Simulation summary

Calculations on a Cu-for-Pt substitution (CuPt) in Y4PtAl3 [Pmm2] (sublattice concentration 1/4) with DFT-PBEsol yield a substitution energy E_sub of 2.1 eV.
Calculations on a neutral Ni-on-Mg antisite (14-fold site) in Mg3Ni2In2 [R-3m] (28-atom cell, from the pure elements) with AM05 (remark: doubtful: it includes the strain energy of another functional's geometry) yield a defect formation energy of 0.3 eV.